DFT-PBEsol run on hexagonal ZrPdGa (P-6m2), using the NbPdGa cell parameters finished: ρ(300 K) = 20.6 μΩ cm
DFT-r2SCAN run on cubic La3YO (Pm-3m), using the La3InO cell parameters finished: ρ(300 K) = 36.0 μΩ cm
DFT-r2SCAN run on HfTiCN (R3m), on the lattice of VTiCN finished: ρ(300 K) = 7.3 μΩ cm
DFT-PBEsol run on Ba2CuAg (R3m) finished: ρ(300 K) = 25.6 μΩ cm